Computed values

LDA+SOC gives tetragonal Hf2Zr2CN2 (space group I-4m2, no. 119) (1/1 SL) a density of states within about 0.4 eV of the Fermi level of 0.522 states/eV per atom. PET-OMAD-S (machine-learned potential) predicts that tetragonal Sr2Ag2Pd2ZnGe3 (space group P-4m2, no. 115) (1/1 SL) has a formation energy of -0.53 eV/atom. PBEsol predicts that cubic Rh3Ni (space group Pm-3m, no. 221) (remark: doubtful) has a magnetic moment of 0.48 μB/atom. PET-OMat-S (machine-learned potential) predicts that TiCuAu (space group P6/mmm) (1 + 1 superlattice) has a shear modulus (Hill average) of 42.18 GPa, a Young's modulus (Hill average) of 114.6 GPa, an elastic constant C11 of 230.6 GPa, an elastic constant C12 of 141.6 GPa, an elastic constant C13 of 55.51 GPa and an elastic constant C33 of 255.8 GPa.